Simulation summary

Formula  Symmetry  Case  Theory  Remark  Calculated E$_g$ (direct) [eV]  experimental value
HfSi5N8  Pm  -  LDA  -  2.859  -
GaAlAsSb  R3m  -  PBEsol  -  0.380  -
Bi$_2$Te$_2$Se  R3m  -1.6% uniaxial strain along [1-100]  LDA  -  0.287  unstrained Bi2Te2Se (R-3m): band gap 0.3 eV
GaSBr  -  sheet, on the lattice of CrSBr  PW91  -  1.230  -
SbPbBiO$_6$  P312  -  PBEsol0  -  3.023  -
ferroelectric lithium tantalate  -  +2.4% biaxial strain in the (11-20) plane  vdW-DF-cx  -  3.483  unstrained LiTaO3 (R3c): smallest direct gap 4.9 eV (298 K)
periclase (magnesium oxide)  -  -  r2SCAN+D3(BJ)  -  5.822  band gap 7.7 eV (direct, optical)
AlB$_3$P$_4$  P$\bar{6}$m2  -  LDA  -  0.547  -
bismuth telluride  -  two-dimensional crystal  HSE06+D4  -  1.804  -
PTO  R32  -  GW (G0W0 from PBEsol)  -  1.404  -
calcium carbonate  Pnma  +1.6% biaxial strain in the (001) plane  HSE06@PBE  -  7.067  -
SnWS$_5$  C2  +3% shear strain between [010] and [100]  PBE  doubtful: the cells may differ in a second way, such as a distortion that only some of them made, so their differences needn't come from the stated change  0.625  -